DFT results

formula & functional & d$_{TS}$(W-N), breaking bond [Å] & imaginary frequency of the transition state (magnitude, rigid slab) [cm-1] & Q$_{ads}$^TS (Bader, net) [e] & zero-point energy correction to the forward activation energy [eV] \\
\hline
reaction W((CH3)3CN)2(N(CH3)2)2* → W((CH3)3CN)2(N(CH3)2)* + N(CH3)2* on W(110) & rev-vdW-DF2 & 3.57 & 122 & -1.33 & -0.06 \\